bare monoclinic ZrO2(001), etch step HCl(g) → Cl (on 2 Zr) + H (on 1 O), with the surface's O-Zr formed (HCl splitting its H-Cl bond, starting over Zr and O), 1.07 nm² cell
functional: rev-vdW-DF2//r²SCAN+rVV10
remark: not checked against measurements; other bonds change too; the surface is metastable, as it has a lower form
ΔE_min of the same dissociation, separated reactants → lowest product found, any bonding: -2.41 eV

bare (0001) face of hexagonal-phase La2O3, etch step HF(g) → F (on 1 La) + H (on 1 O) (HF splitting its H-F bond, starting over La and O), 1.20 nm² surface cell
functional: rev-vdW-DF2//r²SCAN+rVV10
remark: not checked against measurements; other bonds change too
ΔE_min of the same dissociation, separated reactants → lowest product found, any bonding: -1.42 eV